First-principles data

- monoclinic CdSnO₃ [P2₁/m]: r²SCAN-L (remark: doubtful) hole conductivity effective mass (directional harmonic mean) 0.861 mₑ
- Mo4As7P [P3m1]: DFT-PBEsol volume 18 Å^3/atom
- monoclinic AgCuGa₂Te₃S [Cm], (001)-plane biaxial strain: +3%, cell clamped out of plane: PET-MAD-S 1.6+D3(BJ) (machine-learned potential) strain-induced change in total energy 16.23 meV/atom, avg. in-plane stress (+ = tension) 3.131 GPa
- hexagonal CoPd₅ [P6̄2m], (101̄0) plane strained biaxially by +2.25%: DFT-PBEsol (remark: without LO-TO splitting) highest optical phonon frequency at Γ 212 cm⁻¹
- La2Cu2GeSn [P3m1], on the lattice of Y2Cu2GeSn: DFT-HSE06 calculated Eg 0.0 eV
- tetragonal Tl₂SeBr₆ [I4/m]: DFT-r2SCAN (remark: doubtful) hole conductivity effective mass (directional harmonic mean) 1.528 mₑ
- rhombohedral BSiPN₄ [R3]: MACE-MPA-0 (machine-learned potential) C44 28.05 GPa, polycrystalline Poisson's ratio ν (Hill average) 0.324, polycrystalline longitudinal sound velocity 9.866 km/s, transverse acoustic velocity vT in polycrystalline form 5.037 km/s, Debye temperature from elastic constants 734.8 K
- rhombohedral Ag₃AuTeSe [R3]: DFT-PBEsol volume 23 Å^3/atom
- rhombohedral Al₅AsSb₄ [R3m], at 1.5 GPa: DFT-PBEsol (remark: without LO-TO splitting) highest optical phonon frequency at Γ 363 cm⁻¹
- rhombohedral InBiSe₂ [R3m]: optB88-vdW volume 31 Å^3/atom
- monoclinic CdHg₃F₈ [Pm]: DFT-r2SCAN (remark: doubtful) hole conductivity effective mass (directional harmonic mean) 5.379 mₑ
- monoclinic KNaCdS₂ [P2/c]: DFT (LDA) (remark: doubtful) hole conductivity effective mass (directional harmonic mean) 2.310 mₑ
- triclinic Lu₃AuO₆ [P1̄]: HSE12 (remark: doubtful) hole conductivity effective mass (directional harmonic mean) 1.659 mₑ
- trigonal TiPtS₄ [P3̄m1]: HSE06+D3(BJ) enthalpy of formation -1.0 eV atom⁻¹
- YSc2InN4 [Cmmm], +1% biaxial strain in the (001) plane: WC strain-induced change in total energy 2.755 meV/atom, avg. in-plane stress (+ = tension) 3.929 GPa
- monoclinic Pd₄InGaAl₄ [C2/m], -2% [001] uniaxial strain: HISS DOS within ~0.2 eV of EF 0.202 states/eV per atom, strain-induced change in total energy 3.373 meV/atom, uniaxial normal stress (compression negative) -3.308 GPa